First-principles data

gallium zinc oxide (amorphous, 1 Ga per 2 Zn), Zn atom (bonded to 5 O; 3.78 Å from the defect) at interstitial H (charge -1; as a hydroxyl; nearest metals Ga at 2.3 Å, Zn at 2.4 Å, Ga at 2.6 Å, Ga at 2.7 Å and Zn at 2.8 Å) | r2SCAN (remark: not checked against measurements; a learned potential made the glass; it may ionize in a larger cell; metals trap two of the electrons, and in HSE06 such forms are almost never as stable as charge +1; without the cell's charged background, about 0.2 eV higher per unit of positive charge; with the core hole its sign may differ) | ΔEB(Zn 1s, initial state) with respect to the pristine-film Zn average 0.25 eV | Zn 1s binding energy shift in the initial-state approximation, relative to the same atom without the defect -0.05 eV
amorphous In-Zn oxide (In:Zn = 1:5), Zn atom (neighbours O at 1.89, 1.90 and 1.91 Å; nearest metal Zn at 2.85 Å; 3.72 Å from the defect) at an O vacancy (charge +2; the missing O was bonded to 1 In and 3 Zn; nearest metals Zn at 1.7 Å, Zn at 1.9 Å, Zn at 2.5 Å, In at 2.7 Å and Zn at 3.3 Å) | r2SCAN (remark: not checked against measurements; a learned potential made the glass; includes a lasting rearrangement of the glass; without the cell's charged background, about 0.2 eV higher per unit of positive charge; with the core hole its sign may differ) | ΔEB(Zn 1s, initial state) with respect to the pristine-film Zn average 1.02 eV | Zn 1s binding energy shift in the initial-state approximation, relative to the same atom without the defect 0.93 eV
amorphous Ga-Zn oxide (Ga:Zn = 1:5), Zn atom (bonded to 4 O; 3.91 Å from the defect) (the lower in shift of 2 such) at an O vacancy holding two H (charge +2; as one H on metal and a hydroxyl; the missing O was bonded to 4 Zn; nearest metals Zn at 1.9 Å, Zn at 2.0 Å, Zn at 2.4 Å, Zn at 2.7 Å and Zn at 3.5 Å) | r2SCAN (remark: not checked against measurements; a learned potential made the glass; without the cell's charged background, about 0.2 eV higher per unit of positive charge; with the core hole its sign may differ) | ΔEB(Zn 1s, initial state) with respect to the pristine-film Zn average -0.11 eV | Zn 1s binding energy shift in the initial-state approximation, relative to the same atom without the defect 0.19 eV